DFT results

At the PBE+D3(BJ) level, Ga4Te3Se (P-3m1) (P-3m1 order with 17% unlike pairs) shows a formation energy per atom of -0.35 eV/atom.

At the GGA-PBEsol level, monoclinic ZnHgSeTe (#3) shows a formation energy per atom of -0.24 eV/atom.

According to SevenNet-l3i5+D3(BJ) (machine-learned potential), CuGaSeTe (I212121) has a formation energy per atom of -0.31 eV/atom.

According to PBE+D3(BJ), monoclinic Ga₅InTe₆ (#8) has a formation energy per atom of -0.29 eV/atom.